Simulation summary

## Si(110) with a monolayer of H (one on each outermost Si atom), etch step (*Si)(*SiH)2SiBr + HF(g) → (*Si)(*SiH)SiBrF + *SiH2 (HF breaking the Si-Si chain bond), A_cell = 1.25 nm²
transition-state theory on rev-vdW-DF2//r2SCAN+rVV10 results
remark: r2SCAN+rVV10 missed its lab check on barriers
log10(r/s⁻¹) for barrier crossing per vacant site from the gas at 1 Torr and 25 °C: -27.8
log10(r/s⁻¹) for barrier crossing per vacant site from the gas at 1 Torr and 250 °C: -14.6
log10(r/s⁻¹) for barrier crossing per vacant site from the gas at 1 Torr and 600 °C: -7.5
log base 10 of the per-second reaction rate constant of the adsorbed species at 25 °C: -22.1
log base 10 of the per-second reaction rate constant of the adsorbed species at 250 °C: -7.6

## α-cristobalite SiO₂(101) with 4.9 Q3 silanols (single Si-OH) per nm², reaction O-HfCl3* + H2O2 → O-HfCl2(OOH)* + HCl (co-reactant's ligand exchange; following O-H* + HfCl4 → O-HfCl3* + HCl; the grafted Hf is bonded to one O and one OH of the surface), in-plane supercell area 1.63 nm²
transition-state theory on ωB97M-V//r2SCAN+rVV10 results
remark: r2SCAN+rVV10 missed its lab check on barriers; the products lie above the transition state
log10(rate/s⁻¹) per free site from the gas at 1 Torr, 200 °C: -0.9
log10(rate/s⁻¹) per free site from the gas at 1 Torr, 300 °C: -0.8
log10(rate/s⁻¹) per free site from the gas at 1 Torr, 400 °C: -0.6
log10[k(100 °C)/s⁻¹], starting from the adsorbed state: -1.7
log10[k(200 °C)/s⁻¹], starting from the adsorbed state: 1.1
log10[k(300 °C)/s⁻¹], starting from the adsorbed state: 2.9

## β-Si3N4(0001) with 6.0 NH2 and 6.0 NH per nm², etch step (*N)2(*NH)Si(OCH3) + HF(g) → (*N)2(*NH)SiF + CH3OH(g) (HF replacing OCH3), 1.50 nm² cell
transition-state theory on HSE06-D3(BJ)//r2SCAN+rVV10 results
remark: r2SCAN+rVV10 missed its lab check on barriers
log10(r/s⁻¹) for barrier crossing per vacant site from the gas at 1 Torr and 25 °C: -21.4
log10(r/s⁻¹) for barrier crossing per vacant site from the gas at 1 Torr and 250 °C: -11.2
log10(r/s⁻¹) for barrier crossing per vacant site from the gas at 1 Torr and 600 °C: -5.7
log base 10 of the per-second reaction rate constant of the adsorbed species at 25 °C: -21.3
log base 10 of the per-second reaction rate constant of the adsorbed species at 250 °C: -6.8
log base 10 of the per-second reaction rate constant of the adsorbed species at 600 °C: 0.9

## pristine Cu(111) surface, etch step CH3Cl(g) → CH3 (on 3 Cu) + Cl (on 3 Cu) (CH3Cl breaking its C-Cl bond), 0.88 nm² slab cell
transition-state theory on rev-vdW-DF2//r2SCAN+rVV10 results
remark: not checked against measurements
log10(rate/s⁻¹) per free site, from the gas at 1 Torr and 25 °C: -4.1
log10(rate/s⁻¹) per free site, from the gas at 1 Torr and 250 °C: -0.8
log10(rate/s⁻¹) per free site, from the gas at 1 Torr and 600 °C: 1.3
log10 of the kinetic constant in s⁻¹ for the adsorbed molecule passing over the barrier at 25 °C: 1.6
log10 of the kinetic constant in s⁻¹ for the adsorbed molecule passing over the barrier at 250 °C: 6.6
log10 of the kinetic constant in s⁻¹ for the adsorbed molecule passing over the barrier at 600 °C: 9.4

## clean Si(001)-2×1, reaction H2O(g) → OH* + H* (dissociative adsorption; OH goes to the Si atom and H to the Ge atom) at neighbouring atoms of two dimers in one row (bare Si and bare Ge), 2.36 nm² cell
transition-state theory on RPBE//r2SCAN+rVV10 results
remark: r2SCAN+rVV10 missed its lab check on barriers; the path was followed in a higher electronic state
log10(rate/s⁻¹) per free site from the gas at 1 Torr, 400 °C: 1.2
log10(rate/s⁻¹) per free site from the gas at 1 Torr, 600 °C: 1.4
log10(rate/s⁻¹) per free site from the gas at 1 Torr, 800 °C: 1.5
log10(rate/s⁻¹) per free site from the gas at 1 Torr, 1000 °C: 1.7

## clean Ge(001) 2×1, reaction SiHCl3(g) → SiHCl2* + Cl* (dissociative adsorption; the two halves go to the two atoms of one dimer) at whichever two nearby dimer atoms give the lowest path (bare Ge and bare Ge), in-plane supercell area 2.56 nm²
transition-state theory on RPBE//r2SCAN+rVV10 results
remark: r2SCAN+rVV10 missed its lab check on barriers
log10(rate/s⁻¹) per free site from the gas at 1 Torr, 300 °C: -5.6
log10(rate/s⁻¹) per free site from the gas at 1 Torr, 400 °C: -4.6
log10(rate/s⁻¹) per free site from the gas at 1 Torr, 500 °C: -3.9

## H-covered InP(001)-2×2, reaction Al(CH3)3(g) + H* → Al(CH3)2* + CH4(g) (exchange with a surface group; the molecule's C atom bonds to the surface group's H atom, and the rest of the molecule stays on the surface) at a surface P atom, one H on each dimer, 1.39 nm² cell
transition-state theory on RPBE//r2SCAN+rVV10 results
remark: not checked against measurements
log10(rate/s⁻¹) per free site from the gas at 1 Torr, 400 °C: -3.8
log10(rate/s⁻¹) per free site from the gas at 1 Torr, 550 °C: -3.0
log10(rate/s⁻¹) per free site from the gas at 1 Torr, 700 °C: -2.4

## clean β2(2×4)-reconstructed GaAs(001), reaction GaCl3(g) → GaCl2* + Cl* (dissociative adsorption) at the two atoms of one dimer (bare As and bare As), one of the top dimers, in-plane cell area 2.55 nm²
transition-state theory on r2SCAN+rVV10 results
remark: this method missed its lab check on barriers
log10(rate/s⁻¹) per free site from the gas at 1 Torr, 550 °C: -4.4
log10(rate/s⁻¹) per free site from the gas at 1 Torr, 700 °C: -3.3
log10[k(400 °C)/s⁻¹], starting from the adsorbed state: -6.2
log10[k(550 °C)/s⁻¹], starting from the adsorbed state: -2.5
log10[k(700 °C)/s⁻¹], starting from the adsorbed state: 0.0

## a-HfO₂ surface, F surface density 6.7 nm⁻², ligand transfer F* + HCl → Cl* + HF, which hands Cl to a top Hf atom (originally bonded to 5 F and 1 O), 1.19 nm² slab cell
transition-state theory on RPBE//r2SCAN+rVV10 results
remark: r2SCAN+rVV10 missed its lab check on barriers; a lower path may exist; one patch of a glass that a learned potential made; the barrier may be largely the molecule's release from another site; the products lie above the transition state; the surface is metastable, as it has a lower form
log10(rate/s⁻¹) per free site, from the gas at 1 Torr and 150 °C: -2.7
log10(rate/s⁻¹) per free site, from the gas at 1 Torr and 250 °C: -1.7
log10(rate/s⁻¹) per free site, from the gas at 1 Torr and 350 °C: -1.0